DFT results

| compound | space group | case | theory | Cl–Sn nearest-neighbour bond length for charge +1 [angstrom] | displacement of Cl from the lattice site in charge state +1 [angstrom] |
|---|---|---|---|---|---|
| rutile SnO₂ | P4₂/mnm, no. 136 | Cl substituting for O | DFT-r2SCAN | 2.33 | 0.31 |
| alpha-SnO | P4/nmm | Cl on O's site | DFT-HSE06 | 2.54 | 0.68 |